When Y3PtAl3Ge2 [P-62m, hexagonal] is calculated with DFT (r2SCAN), the electronic density of states near the Fermi level (within about 0.2 eV) is 0.400 states/eV per atom.